Calculated properties

compound & space group & case & method & remark & result \\
\hline
Sc5Ga2N7 & R-3m & - & GGA-PBE & - & harmonic average of the effective mass of holes over crystal directions 0.649 m0 \\
HgZnS2 & P-3m1 & - & PBEsol+D3(BJ) & doubtful: it relaxed to a cell whose proportions differ from the given one's by over 8% & atomic volume 21.4 Å³ per atom \\
tetragonal Sr$_4$VMn$_2$O$_{10}$ & I4/mmm & - & PBE+U & - & formation enthalpy -2.73 eV per atom \\
cubic Nd$_3$Fe$_{20}$Ge$_6$ & Fm-3m & - & GGA-PBE & - & formation enthalpy 0.07 eV per atom \\
orthorhombic Fe$_4$PtNi$_3$ & Cmmm & +2% uniaxial deformation along [010] & MACE-MPA-0 (machine-learned potential) & - & atomic volume 12.2 Å³ per atom \\
tetragonal ordered Cd$_{0.25}$Mg$_{0.75}$O & P-4m2 & - & LDA & - & m$_e$* 0.29 m0 \\
rhombohedral NbMoCSi & R3m & - & GGA-PBEsol & - & atomic volume 13.4 Å³ per atom \\
tetragonal Cs$_2$SiBrI$_5$ & I4mm & - & MACE-MPA-0 (machine-learned potential) & without LO-TO splitting & highest phonon wavenumber at q = 0 (without LO–TO splitting) 272 cm-1 \\
orthorhombic RbFe$_2$TaO$_6$ & Imm2 & - & PBE+U & - & net spin moment 0.00 μ_B/atom \\
TaNbW2Si8 & Cmm2 & Cmm2 order with 50% unlike pairs & PET-OMAD-S (machine-learned potential) & - & atomic volume 13.9 Å³ per atom \\
tetragonal RbH$_8$InN$_4$ & P4/n & - & r²SCAN & - & m$_e$* 0.42 m0 \\
rhombohedral Hf$_3$Si$_3$N$_8$ & R3 & - & GGA-PBEsol & - & atomic volume 11.6 Å³ per atom \\